We ran DFT-r2SCAN on SiZr6 (space group I4/mmm) and found that its formation enthalpy is -0.1 eV per atom.
We ran DFT-r2SCAN on Ti4Ge2N7 (space group R-3m) and found that its formation enthalpy is -1.2 eV per atom.
When S5TaW (space group Pc) (spin-paired calculation) is calculated with r²SCAN+rVV10, the formation enthalpy is -0.9 eV per atom.
We ran DFT-r2SCAN on CsH6IrMn (space group P4/nmm) and found that its formation enthalpy is -0.3 eV per atom.
When Y2Si (space group Amm2) is calculated with DFT-r2SCAN, the formation enthalpy is -0.6 eV per atom.
When Sc2GaO4 (space group P21/c) is calculated with DFT-r2SCAN, the formation enthalpy is -3.2 eV per atom.
We ran r²SCAN+rVV10 on Sb2Se7Si (space group P21) and found that its formation enthalpy is -0.2 eV per atom.
We ran DFT-r2SCAN on Y2TaO5 (space group Immm) and found that its formation enthalpy is -3.4 eV per atom.